DFT results

Task: estimate the r²SCAN+rVV10 result for acetone adsorbed on Si(100)-(2×1), with one Cl on each dimer atom (coverage 0.85 per nm², reacted: its O on 1 Si, 1 of its C on 1 Si, inserted into a surface bond, and in the surface 1 Si-Si bond opened) (remark: not checked against measurements; other products may be lower).
Answer: reactive adsorption energy E_ads vs. gas-phase adsorbate (more negative = stronger binding) -0.65 eV

Q: What does rev-vdW-DF2//r²SCAN+rVV10 give for NO adsorbed on α-cristobalite SiO2(101) with 2.4 OSiMe3 and 2.4 OH per nm² (coverage 0.61 per nm², reacted: CH3NO (with CH3 from the surface, on Si)) (remark: not checked against measurements; one of several forms of this termination; other products may be lower)?
A: The reactive adsorption energy E_ads vs. gas-phase adsorbate (more negative = stronger binding) is -1.10 eV.